## gaseous AgBr
PBE0-D3(BJ) results
Ag-Br distance (centre to ligand): 2.406 Å
intrinsic atomic orbital charge on the central Ag: 0.57 e
Bader charge on the central Ag: 0.49 e